First-principles data

RhPt (P4/mmm), 1 + 1 superlattice
functional: TPSS
D(E) averaged from about 0.4 eV below to about 0.4 eV above E_F: 1.607 states/eV per atom
direction-averaged Drude plasma frequency: 8.952 eV
Drude plasma frequency for light polarized in the basal plane: 8.845 eV
free-carrier plasma energy in the c direction: 9.163 eV
product of resistivity and electron mean free path, averaged over directions: 3.313 10⁻¹⁶ Ω m²
basal-plane resistivity scaling figure of merit (ρ_0λ): 3.370 10⁻¹⁶ Ω m²

orthorhombic MnFeCo2Pd2Ni2 (Pmmm, orthorhombic), 1/1 superlattice
functional: DFT-PBEsol
mean bond length at the Mn site for 12-fold coordination: 2.574 Å

CdZn3S2Te2 (P3m1)
functional: DFT (LDA)
formation energy: -0.5 eV/atom

InGaSSe, sheet, bilayer, one layer rotated by 180°, S directly above Se
functional: DFT (LDA)
remark: doubtful
E_vac − E_VBM: 5.6 eV

MoSeTe, sheet
functional: vdW-DF
remark: doubtful
E_vac − E_VBM: 5.7 eV

Sb2SeTe2, sheet
functional: SevenNet-l3i5+D3(BJ) (machine-learned potential)
formation energy: -0.1 eV/atom

Sc2TaNbO8 (Pmmm), 1 + 1 superlattice
functional: SevenNet-0 (machine-learned potential)
arithmetic mean of the Voigt and Reuss shear moduli: 78.06 GPa
E_Hill: 204.3 GPa

tetragonal Sr2NbTiO6 (P4/mmm, tetragonal)
functional: DFT-PBEsol
D(E) averaged from about 0.4 eV below to about 0.4 eV above E_F: 0.191 states/eV per atom

orthorhombic Na2TaNbO6 (Pmm2, orthorhombic), 2/2 superlattice
functional: DFT-PBEsol
formation energy: -2.6 eV/atom

CdBr2, sheet, two stacked monolayers, same orientation, bromine above deeper-lying bromine
functional: r²SCAN+D3(BJ)
binding energy per unit area between the two layers: 0.186 J/m²

tetragonal AgCuIn2Se4 (I-4, tetragonal)
functional: WC
remark: doubtful: it includes the strain energy of another functional's geometry
formation energy: -0.4 eV/atom

Mo2TeSSe2 (R3m), 1 + 1 superlattice
functional: optB88-vdW
elastic constant C44: 12.73 GPa
Poisson's ratio ν_H in the Hill approximation: 0.245

tetragonal BaSrHfZrO6 (P4/mmm, tetragonal), 2/2 superlattice
functional: SevenNet-l3i5 (machine-learned potential)
atomic volume: 15 Å³/atom

trigonal In2AlBN4 (P3m1, trigonal), 1/1 superlattice
functional: DFT-PBE
formation energy: -0.1 eV/atom

trigonal In3GaTe2S2 (P3m1, trigonal)
functional: DFT-r2SCAN
remark: doubtful: it includes the strain energy of another functional's geometry
formation energy: -0.5 eV/atom

WTe2, sheet, two monolayers stacked with a 180° twist, tellurium above tellurium
functional: DFT (LDA)
E_vac − E_VBM: 5.0 eV